Q: What does PBE give for Al3 As5 In2 in C2, #5 ((001) plane strained biaxially by +2%, remaining dimensions unchanged)?
A: The ⟨d$_{NN}$⟩ is 2.546 Å, the shortest Al–neighbor distance in the first coordination shell is 2.504 Å and the longest Al bond length in the first coordination shell is 2.540 Å.

Q: What does PBEsol give for Au1 In1 O1 in P4/mmm, #123 (remark: doubtful)?
A: The ⟨d$_{NN}$⟩ is 2.324 Å, the unit-cell edge length a is 3.334 Å, the unit-cell parameter c is 4.616 Å and the mean Au-site bond distance (CN = 4) is 2.357 Å.

Task: estimate the PBEsol result for Si1 Sn1 in P6$_3$mc, #186 (uniaxial [1-100] strain of +2%, laterally clamped).
Answer: ⟨d$_{NN}$⟩ 2.608 Å, shortest Sn–neighbor distance in the first coordination shell 2.608 Å and longest Sn bond length in the first coordination shell 2.619 Å

Task: estimate the PBEsol result for alpha-Ga$_4$GeO$_8$ in C2/m, #12 ((010) plane strained biaxially by +2%, remaining dimensions unchanged).
Answer: ⟨d$_{NN}$⟩ 1.878 Å, shortest Ga–neighbor distance in the first coordination shell 1.837 Å and longest Ga bond length in the first coordination shell 2.134 Å